{"compound": "P63/m Si3N4(11-20) on C2/m HgCdO2(010)", "method": "r²SCAN+rVV10", "work of separation (WoS) [J/m2]": 2.93, "closest atomic contact across the interface [Å]": 1.59, "interfacial dipole shift [eV]": 1.92}
{"compound": "La(0001) (P6₃/mmc) on Ru(0001) (P6₃/mmc)", "method": "r²SCAN+rVV10", "work of separation (WoS) [J/m2]": 3.51, "closest atomic contact across the interface [Å]": 2.60, "contact potential across the interface [eV]": -1.75}
{"compound": "CrBr₃(0001) (R3̄) on ZnO(0001)B (P6₃mc), lattice match 2", "method": "r²SCAN+rVV10", "work of separation (WoS) [J/m2]": 0.524, "closest atomic contact across the interface [Å]": 2.47}
{"compound": "P-6m2 TaN(11-20) on P63/mcm Nb5N6(0001)", "method": "r²SCAN+rVV10", "work of separation (WoS) [J/m2]": 3.12, "closest atomic contact across the interface [Å]": 2.10, "contact potential across the interface [eV]": 0.942}
{"compound": "Pt(111) on AlF3(01−12) (rhombohedral trifluoride structure)", "method": "r²SCAN+rVV10", "remark": "this method failed a lab check: a work of adhesion's change between two substrates", "interfacial cleavage energy [J/m2]": 0.350, "W_ad (capped at 2γ_metal) [J/m2]": 0.345, "Young contact angle θ_Y [degrees]": 147}
{"compound": "R-3m RbNdSe2(0001) on F-43m InP(111)A, fit 2", "method": "r²SCAN+rVV10", "work of separation (WoS) [J/m2]": 0.354, "closest atomic contact across the interface [Å]": 3.44, "interfacial dipole shift [eV]": -1.78}
{"compound": "YSi₂(101) (I4₁/amd) on NiSi(111) (Pnma), lattice match 4", "method": "r²SCAN+rVV10", "work of separation (WoS) [J/m2]": 2.62, "closest atomic contact across the interface [Å]": 2.26, "contact potential across the interface [eV]": -0.949}
{"compound": "TiAl(110) (P4/mmm) on RuSb₂(010) (Pnnm)", "method": "r²SCAN+rVV10", "remark": "this method failed a lab check: work of separation", "work of separation (WoS) [J/m2]": 2.06}
{"compound": "CuInSe₂(101) (I4̄2d) on TiO₂(110) (P4₂/mnm)", "method": "r²SCAN+rVV10", "work of separation (WoS) [J/m2]": 0.654, "closest atomic contact across the interface [Å]": 2.20, "interfacial dipole shift [eV]": 0.0961}
{"compound": "Ta₂N(101̄0) (P3̄1m) on GaP(110) (F4̄3m)", "method": "r²SCAN+rVV10", "remark": "this method failed a lab check: work of separation", "work of separation (WoS) [J/m2]": 2.19}
{"compound": "Na(100) (Im3̄m) on MoO₃(100) (Pnma)", "method": "r²SCAN+rVV10", "remark": "this method failed a lab check: work of separation", "work of separation (WoS) [J/m2]": 2.50}
{"compound": "ZnGa₂O₄(111) (Fd3̄m) on Mg₃Nb₆O₁₁(0001) (P3̄m1)", "method": "r²SCAN+rVV10", "work of separation (WoS) [J/m2]": 3.80, "closest atomic contact across the interface [Å]": 1.93, "interfacial dipole shift [eV]": 0.152}
{"compound": "SrTiO₃(110) (Pm3̄m) on BAs(110) (F4̄3m)", "method": "r²SCAN+rVV10", "work of separation (WoS) [J/m2]": 1.09, "closest atomic contact across the interface [Å]": 1.41, "interfacial dipole shift [eV]": -0.965}
{"compound": "Fd-3m MgAl2O4(110) on Pbam Bi2Al4O9(100)", "method": "r²SCAN+rVV10", "work of separation (WoS) [J/m2]": 1.29, "closest atomic contact across the interface [Å]": 1.76, "interfacial dipole shift [eV]": 0.840}
{"compound": "YGa₂(112̄0) (P6/mmm) on W(110) (Im3̄m)", "method": "r²SCAN+rVV10", "work of separation (WoS) [J/m2]": 3.56, "closest atomic contact across the interface [Å]": 2.54, "contact potential across the interface [eV]": -0.684}
{"compound": "Sc₂C(011̄1) (P3̄m1) on CuInO₂(011̄2) (R3̄m)", "method": "r²SCAN+rVV10", "remark": "this method failed a lab check: work of separation", "work of separation (WoS) [J/m2]": 5.41}
{"compound": "Zr₃GeO₈(001) (I4̄2m) on BiVO₄(010) (C2/c)", "method": "r²SCAN+rVV10", "work of separation (WoS) [J/m2]": 2.11, "closest atomic contact across the interface [Å]": 2.21, "interfacial dipole shift [eV]": -0.154}
{"compound": "Pm-3m CsCl(110) on I-42d CuGaSe2(110)", "method": "r²SCAN+rVV10", "work of separation (WoS) [J/m2]": 0.307, "closest atomic contact across the interface [Å]": 2.45, "interfacial dipole shift [eV]": -3.04}
{"compound": "F-43m GaSb(110) on Cc Cu2GeS3(010)", "method": "r²SCAN+rVV10", "work of separation (WoS) [J/m2]": 0.747, "closest atomic contact across the interface [Å]": 2.30, "interfacial dipole shift [eV]": -0.854}
{"compound": "Ni(001)/ZrO₂(1̄11) (baddeleyite structure) interface", "experiment": "Ni on ZrO2: work of adhesion = 0.9 J/m² (liquid metal)", "method": "r²SCAN+rVV10", "remark": "this method failed a lab check: a work of adhesion's change between two substrates", "interfacial cleavage energy [J/m2]": 1.63, "W_ad (capped at 2γ_metal) [J/m2]": 1.63, "Young contact angle θ_Y [degrees]": 116}
{"compound": "I4/mcm Ta2Si(112) on Fm-3m NiSi2(111)", "method": "r²SCAN+rVV10", "work of separation (WoS) [J/m2]": 3.50, "closest atomic contact across the interface [Å]": 2.37, "contact potential across the interface [eV]": -0.838}
{"compound": "InSe(0001) (R3m) on InP(111)B (F4̄3m)", "method": "r²SCAN+rVV10", "work of separation (WoS) [J/m2]": 0.257, "closest atomic contact across the interface [Å]": 3.57, "interfacial dipole shift [eV]": -0.170}
{"compound": "HfSi₂(010) (Cmcm) on V₃Si(100) (Pm3̄n)", "method": "r²SCAN+rVV10", "work of separation (WoS) [J/m2]": 4.50, "closest atomic contact across the interface [Å]": 2.35, "contact potential across the interface [eV]": 1.35}
{"compound": "Co₂FeSi(111) (Fm3̄m) on Cu(111) (Fm3̄m), lattice match 2", "method": "r²SCAN+rVV10", "work of separation (WoS) [J/m2]": 3.66, "closest atomic contact across the interface [Å]": 2.29, "contact potential across the interface [eV]": -0.172}